According to LAK on r2SCAN geometries, an O atom (bonded to 1 In, 1 Ga and 1 Zn; 3.07 Å from the defect) at interstitial H (charge +1; as a hydroxyl; nearest metals Zn at 2.5 Å, Zn at 2.6 Å, In at 2.7 Å, Zn at 2.9 Å and Zn at 3.0 Å) in non-crystalline InGaZnO₄ formed by cooling at 3 kelvin per picosecond (remark: such values missed their lab check; a learned potential made the glass) has a C_Q (e²qQ/h) of ¹⁷O of 4.85 MHz.